Calculated properties

At the DFT-r2SCAN level, a Ga atom (bonded to 4 O at 1.81 to 1.90 Å) in amorphous In-Ga oxide (In:Ga = 1:5) (defect-free, quenched sample 5) (remark: such values missed their lab check; a learned potential made the glass) shows a ⁷¹Ga QCC (C_Q) of -10.1 MHz and an electric field gradient asymmetry parameter of 0.06.
At the DD-PBE0 on HSE06 geometries level, Ge on Y's site in cubic Y2O3 (space group Ia-3) (charge 0, spin 1/2, on the Y site with 6 O at a mean 2.28 Å, about C3 symmetry, nucleus: Y with 6 O at 2.18 to 2.36 Å, 4.22 Å from the atom with the most spin, mean of 3 alike) (remark: this charge is never the stable one) shows a Voronoi spin population of the atom of 0.000 electrons.